{"formula": "Ag4ZrTe3S", "sg": "Cm, no. 8", "xc": "PBEsol", "bulk modulus [GPa]": 48}
{"formula": "WMoRu2", "sg": "P4/mmm, no. 123", "xc": "RPA@r2SCAN", "remark": "doubtful: it includes the strain energy of another functional's geometry", "formation energy [eV/atom]": 0.09}